Ti6RuZn5 in Cmmm by r2SCAN meta-GGA → formation energy -0.32 eV/atom
Nb4WRh in P2/m by r2SCAN meta-GGA → formation energy -0.19 eV/atom
C13H11Cl2N in P-1 by r²SCAN+rVV10 → formation energy -0.08 eV/atom
KNaIrF6 in P312 by r2SCAN meta-GGA → formation energy -2.37 eV/atom
ZrCo5 in P6/mmm by r2SCAN meta-GGA → formation energy -0.09 eV/atom
LaAg2Al in Pnma by r2SCAN meta-GGA → formation energy -0.33 eV/atom
K2GaAlTe4 in I-4 by r²SCAN+rVV10 → formation energy -0.85 eV/atom
CaSO4 in I4_1/a by r2SCAN meta-GGA → formation energy -2.34 eV/atom; vs experimental value: CaSO4 (anhydrous, Cmcm): formation enthalpy -1432.7 kJ/mol, or -2.4748 eV/atom (298 K)